Computed values

With PBEsol, we obtain for Ca2Ag (P-62m) a c44 of 20.53 GPa, a Poisson's ratio (Voigt–Reuss–Hill average) of 0.325, a polycrystalline longitudinal elastic wave velocity vl of 3.774 km s⁻¹, a transverse wave speed cT in a polycrystalline solid of 1.923 km s⁻¹ and a ΘD (elastic) of 208.1 K.
With PBEsol, we obtain for nitrogen on the oxygen site in La2Cd2PSbO2 (P4mm) (1 in every 8 substituted) a ΔE_sub of 3.97 eV.
Calculations on arsenic on the selenium site (site 4 of 4) in ZrSSe (P3m1) (25% As-doped) with HSE06+D3(BJ) (remark: doubtful: the moment doesn't fit the electron count, so bands are partly filled on this k-mesh) yield a computed E_gap (HOMO-LUMO) of 0.000 eV, a total spin moment ms of the cell of 0.556 μB and a largest atomic spin magnetic moment of 0.218 μB.
Calculations on CoCu2 (P2/m) with PBEsol yield a magnetic moment of 0.54 μB per atom.
With SOGGA, we obtain for a neutral selenium-site vacancy (next to 6 In) in In5Ga2Te5Se2 (P1) (42-atom cell, chemical potentials of the pure elements) (remark: doubtful: it includes the strain energy of another functional's geometry) a formation energy E_f of 1.58 eV.
With PBEsol, we obtain for WRu3 (I4/mmm) (remark: without LO-TO splitting) a top zone-centre optical mode of 220 1/cm.
Calculations on Ta6RhPt5(001) (Immm) (5.9 Å thick film) with PBEsol yield a DOS within ~0.2 eV of EF of 0.732 states/eV per atom.
Calculations on Hf2RuPdBi2 (I-42d) with PBEsol yield an a of 6.385 Å, a unit-cell edge length c of 12.72 Å, a theoretical density of 12.59 g cm⁻³, an average distance from each atom to its closest neighbor of 2.744 Å and a shortest interatomic contact of 2.729 Å.
With PBEsol, we obtain for SrMg5Te2Se4 (C2) a computed Eg of 1.37 eV.
With HSEsol, we obtain for a (010)-oriented surface of OsTe2 (osmium ditelluride) (Pnnm) (6.4 Å thick film) an IP of 5.24 eV.
With r2SCAN, we obtain for Zr2Pt2GaBi(110) (I-42d) (6.7 Å thick film) an E_vac − EF of 4.01 eV.
Calculations on a neutral aluminum-site vacancy (site 1 of 3) in AgAl6 (I4/mmm) (cell size N_atoms = 35) with HSE06 (remark: doubtful) yield a DOS within ~0.4 eV of EF of 0.277 states/eV per atom.
With PBEsol, we obtain for the (001) surface of LuNbO4 (C2/m) (13.5 Å film) an electron affinity (EA) of 4.29 eV.
With HSE06+D3, we obtain for ordered Hf0.5Zr0.5SSe (Cm) an a of 13.88 Å, a b of 3.699 Å, a unit-cell edge length c of 12.79 Å, a theoretical density of 5.567 g cm⁻³, an average distance from each atom to its closest neighbor of 2.578 Å and a β angle of the conventional unit cell of 116.7 deg.
With HSE06, we obtain for Cu2GeO3 (Cc) a mean atomic volume of 12.9 Å³/atom.
Calculations on tantalum on the antimony site in enargite-type Cu3SbS4 (1 in every 4 substituted) with vdW-DF2 (remark: doubtful: it includes the strain energy of another functional's geometry) yield a ΔE_sub of -3.11 eV.